First-principles data

intermetallic Pd<sub>2</sub>CuIn (No. 139) was studied in r2SCAN-L, where its D(E) averaged from about 0.2 eV below to about 0.2 eV above E<sub>F</sub> equals 0.247 states/eV per atom and its mean Fermi velocity ⟨v<sub>F</sub>⟩ equals 10.21 10⁵ m/s.
The (11-20) surface of intermetallic CaLa<sub>2</sub>Ir (No. 166) (8.3 Å thick film) was studied in DFT-PBEsol, where its D(E) averaged from about 0.2 eV below to about 0.2 eV above E<sub>F</sub> equals 1.153 states/eV per atom.
Within SCAN+rVV10, ScZrZn2 (P4/mmm) is found to have a D(E) averaged from about 0.2 eV below to about 0.2 eV above E<sub>F</sub> of 0.819 states/eV per atom and a mean Fermi velocity ⟨v<sub>F</sub>⟩ of 2.511 10⁵ m/s.
Within r2SCAN+SOC, the (110) surface of intermetallic MoPt<sub>2</sub> (No. 71) (9.0 Å thick film) is found to have a D(E) averaged from about 0.2 eV below to about 0.2 eV above E<sub>F</sub> of 0.656 states/eV per atom.
The (110) surface of palladium chromium oxide (PdCrO<sub>4</sub>) (No. 109) (8.9 Å thick film) was studied in DFT-PBEsol, where its D(E) averaged from about 0.2 eV below to about 0.2 eV above E<sub>F</sub> equals 0.326 states/eV per atom, its degree of spin polarisation around E<sub>F</sub> equals 37.85 % and its largest on-site spin moment equals 1.473 μB.
The (11-20) surface of TaHf<sub>2</sub>C<sub>2</sub>N (No. 156) (6.4 Å thick film) was studied in HSE12s, where its D(E) averaged from about 0.2 eV below to about 0.2 eV above E<sub>F</sub> equals 0.358 states/eV per atom.
Within HISS+SOC, the (11-20) surface of zirconium zinc nitride (Zr<sub>2</sub>ZnN) (No. 166) (8.1 Å thick film) is found to have a D(E) averaged from about 0.2 eV below to about 0.2 eV above E<sub>F</sub> of 0.396 states/eV per atom.
The (010) surface of intermetallic VMo<sub>3</sub> (No. 71) (4.4 Å thick film) was studied in DFT-PBEsol, where its D(E) averaged from about 0.2 eV below to about 0.2 eV above E<sub>F</sub> equals 1.325 states/eV per atom.
A (101) film of Pt4AgCu5 (about 8 Å thick ({501} on the underlying tetragonal axes)) was studied in DFT-HSE06, where its D(E) averaged from about 0.2 eV below to about 0.2 eV above E<sub>F</sub> equals 0.351 states/eV per atom.
The (11-20) surface of intermetallic TiCuAl (No. 187) (10.5 Å thick film) was studied in DFT (LDA), where its D(E) averaged from about 0.2 eV below to about 0.2 eV above E<sub>F</sub> equals 1.050 states/eV per atom.
fcc Pd was studied in DFT-r2SCAN, where its D(E) averaged from about 0.2 eV below to about 0.2 eV above E<sub>F</sub> equals 2.146 states/eV per atom and its mean Fermi velocity ⟨v<sub>F</sub>⟩ equals 2.938 10⁵ m/s.
Within optB88-vdW, iron cobalt germanide (FeCo<sub>3</sub>Ge) (No. 63) is found to have a D(E) averaged from about 0.2 eV below to about 0.2 eV above E<sub>F</sub> of 0.821 states/eV per atom, a degree of spin polarisation around E<sub>F</sub> of -45.35 % and a largest on-site spin moment of 2.778 μB.
The (110) surface of intermetallic La<sub>2</sub>Rh<sub>2</sub>Ga (No. 64) (7.6 Å thick film) was studied in r2SCAN+SOC, where its D(E) averaged from about 0.2 eV below to about 0.2 eV above E<sub>F</sub> equals 0.794 states/eV per atom.
The (100) surface of intermetallic SrPt<sub>2</sub>GaAl (No. 119) (10.5 Å thick film) was studied in r2SCAN+SOC, where its D(E) averaged from about 0.2 eV below to about 0.2 eV above E<sub>F</sub> equals 0.446 states/eV per atom.
The (100) surface of Zr4NiS8 (C2/m) (4.2 Å film) was studied in DFT-r2SCAN, where its D(E) averaged from about 0.2 eV below to about 0.2 eV above E<sub>F</sub> equals 0.428 states/eV per atom.
The (11-20) surface of Hf2C (R-3m) (8.1 Å film) was studied in DFT-PBEsol (remark: doubtful: the average over energy may be far from the value at the Fermi level itself, and can even change the other way), where its D(E) averaged from about 0.2 eV below to about 0.2 eV above E<sub>F</sub> equals 0.744 states/eV per atom.
Within TM, Ta4Rh5In (P4/mmm) is found to have a D(E) averaged from about 0.2 eV below to about 0.2 eV above E<sub>F</sub> of 0.729 states/eV per atom.
Within DFT-PBEsol, the (11-20) surface of intermetallic Co<sub>5</sub>Pd<sub>3</sub> (No. 160) (5.2 Å thick film) is found to have a D(E) averaged from about 0.2 eV below to about 0.2 eV above E<sub>F</sub> of 1.067 states/eV per atom, a degree of spin polarisation around E<sub>F</sub> of -71.21 % and a largest on-site spin moment of 2.097 μB.
The (010) surface of La2AgSi2 (C2/m) (8.9 Å film) was studied in MS-PBEl, where its D(E) averaged from about 0.2 eV below to about 0.2 eV above E<sub>F</sub> equals 0.769 states/eV per atom.
The (110) surface of intermetallic Mn<sub>2</sub>RuSn (No. 216) (6.4 Å thick film) was studied in DFT-PBEsol, where its D(E) averaged from about 0.2 eV below to about 0.2 eV above E<sub>F</sub> equals 1.027 states/eV per atom, its degree of spin polarisation around E<sub>F</sub> equals 0.74 % and its largest on-site spin moment equals 3.544 μB.
Within r2SCAN+SOC, the (010) surface of Ta2NbP (Cmcm) (14.4 Å film) is found to have a D(E) averaged from about 0.2 eV below to about 0.2 eV above E<sub>F</sub> of 0.633 states/eV per atom.
Within DFT-PBEsol, the (10-10) surface of intermetallic YbNiAl (No. 189) (22.8 Å thick film) (remark: doubtful) is found to have a D(E) averaged from about 0.2 eV below to about 0.2 eV above E<sub>F</sub> of 1.557 states/eV per atom.
Within HSE03, the (11-20) surface of cobalt platinum telluride (Co<sub>2</sub>PtTe<sub>6</sub>) (No. 162) (10.0 Å thick film) is found to have a D(E) averaged from about 0.2 eV below to about 0.2 eV above E<sub>F</sub> of 0.566 states/eV per atom.
intermetallic BaPtGa<sub>2</sub> (No. 166) was studied in r2SCAN-L, where its D(E) averaged from about 0.2 eV below to about 0.2 eV above E<sub>F</sub> equals 0.813 states/eV per atom and its mean Fermi velocity ⟨v<sub>F</sub>⟩ equals 4.392 10⁵ m/s.